HSE06 on r2SCAN geometries predicts that an O atom (bonded to 1 Ga and 3 Zn; 3.49 Å from the defect) at interstitial H (charge -1; as a hydroxyl; nearest metals Zn at 2.5 Å, In at 2.6 Å, Zn at 2.6 Å, Zn at 2.9 Å and Zn at 3.0 Å) in amorphous InGaZnO_x (In/Ga/Zn molar ratio 1/1/2) (remark: such values missed their lab check; a learned potential made the glass; it may ionize in a larger cell; metals trap two of the electrons, and in HSE06 such forms are almost never as stable as charge +1; includes a lasting rearrangement of the glass) has a quadrupole coupling C_Q of ¹⁷O of 2.70 MHz.
r2SCAN+rVV10 predicts that MgO(100), initially unterminated, after 0.7 O/nm² were exchanged for 2 Cl each (cell area 1.41 nm²) has a mean Bader charge (added Cl bonded to 2 Mg) of -0.89 e and a mean Cl-Mg bond length (added Cl bonded to 2 Mg) of 2.567 Å.
transition-state theory on optB88-vdW//r2SCAN+rVV10 predicts that the reaction Mo(NtBu)2(NMe2)2 → Mo(NtBu)(NMe2)2* + NtBu* (Mo(NtBu)2(NMe2)2 = bis(tert-butylimido)bis(dimethylamido)molybdenum) at a full inhibitor layer of bis(dimethylamino)dimethylsilane (bound by SiMe2(NMe2)2 → SiC6H17N2* + ½ H2; 2.0 per nm²) on clean (110) facet of Mo (10 Pa gas pressure, 1.54 nm² cell) (remark: not checked against measurements; from a constrained structure, not a true saddle; its electronic state is in doubt; the final products' energy is unknown; with estimated vibrations) has a log10 of the net rate per site in s⁻¹, ignoring competing reactions (150 °C) of -68.9, a log10 of the net rate per site in s⁻¹, ignoring competing reactions (250 °C) of -57.0 and a log10 of the net rate per site in s⁻¹, ignoring competing reactions (350 °C) of -48.8.
r²SCAN gives an O atom (bonded to 1 In, 1 Ga and 1 Zn; to 1 In, 1 Ga and 2 Zn without the defect; 3.13 Å from the defect) at interstitial H (charge -1; as a hydroxyl; nearest metals Zn at 2.5 Å, Ga at 2.6 Å, Zn at 2.6 Å, Ga at 2.8 Å and In at 2.8 Å) in amorphous InGaZnO4 quenched at 270 K/ps (remark: such values missed their lab check; a learned potential made the glass; it may ionize in a larger cell; metals trap two of the electrons, and in HSE06 such forms are almost never as stable as charge +1) a quadrupole coupling C_Q of ¹⁷O of 4.39 MHz and a field-gradient asymmetry η of 0.46.
RPBE//r2SCAN+rVV10 predicts that the etch step (*O)2SiF2 + H(g) → (*O)SiHF2 + *O• (H• breaking the Si-O back bond, from the Si side) on amorphous SiO2 with 4.1 F per nm² (at a site with one Si that starts bonded to F at 1.56, F at 1.58, O at 1.60 and O at 1.61 Å, whose 1.60 Å bond breaks, 1.45 nm² cell) (remark: r2SCAN+rVV10 missed its lab check on barriers; a lower path may exist; one patch of a glass that a learned potential made; one site of one small amorphous model; semilocal DFT tends to lower or remove radicals' barriers; the surface is metastable, as it has a lower form) has an activation barrier (from the adsorbed state) of 2.05 eV, a transition-state energy (relative to the separated reactants) of 2.11 eV, a reverse barrier of 0.51 eV and an overall barrier (largest rise from any state to a later one) of 2.11 eV.
transition-state theory on ωB97M-V//PBE0-D3(BJ) predicts that the gas-phase reaction Cd(OEt)2 → Cd(OH)(OEt) + C2H4 (remark: not checked against measurements) has a log10 of the high-pressure rate constant in s⁻¹ (200 °C) of -13.3, a log10 of the high-pressure rate constant in s⁻¹ (300 °C) of -8.5 and a log10 of the high-pressure rate constant in s⁻¹ (400 °C) of -5.2.
detailed balance with unit sticking on rev-vdW-DF2 gives adsorbed AlH3(N(CH3)3) on Rh(111) (remark: this method missed its lab check on binding energies) a log10 of the desorption rate constant in s⁻¹ (200 °C) of -25.0, a log10 of the desorption rate constant in s⁻¹ (300 °C) of -17.7 and a log10 of the desorption rate constant in s⁻¹ (400 °C) of -12.6.
r2SCAN+rVV10 predicts that (Ta, N)-codoped HfO2 in the antipolar Pbca structure (6.25% cation and 3.12% anion substitution, respectively) (zero stress, one Hf30Ta2O62N2 special quasirandom structure (SQS)) has a mean Bader charge of Ta of 2.96 e, a mean Bader charge of Hf of 2.73 e, a mean Bader charge of N of -1.66 e and a mean Bader charge of O of -1.36 e.
PBEsol ΔSCF on r2SCAN+rVV10 geometries gives an O atom (bonded to S) of intact adsorbed MeSO3H on Ru(0001)-(2×2) with 0.25 ML of O in hcp sites (surface coverage 0.99 nm⁻²) (remark: not checked against measurements; at best metastable, as a reacted form is lower) a core-level O 1s binding-energy shift (relative to O bonded to S in gaseous MeSO3H, after adding the adsorbate-free surface's work function) of -1.28 eV.
LC-ωPBE-D3(BJ)/SMD//B3LYP-D4 with no outer waters predicts that the aqueous conversion of [Co(HPO4)(H2O)5] (octahedral, quartet, ligand bound by 1 phosphoryl O, protonated at phosphoryl O) to [Co(HPO4)(H2O)4] (octahedral, quartet, ligand bound by 2 phosphoryl O, protonated at phosphoryl O) (balanced by liquid water; ligand, in any protonation state: phosphate) (remark: not checked against measurements; a structure keeps a stray imaginary mode) has a standard Gibbs energy change at 25 °C of 7.7 kJ/mol.
r2SCAN+rVV10 predicts that the reaction Al* + F* + Sn(acac)2(g) → Al(acac)* + SnF(acac)(g) at a top Al atom (originally bonded to 3 O and 3 F) on fluorinated alpha-Al2O3(0001), 15.3 F/nm² (cell area 1.37 nm²) (remark: not checked against measurements) has a reaction energy of the ligand's uptake of 1.40 eV.
ωB97M-V//ωB97X-D3(BJ) gives the gas-phase electron-impact dissociative ionization CrOCl2 + e⁻ → O⁺ + CrCl2 + 2e⁻ (remark: not checked against measurements; unsure, as CCSD(T) disagrees) a thermochemical threshold energy at 0 K of 18.16 eV.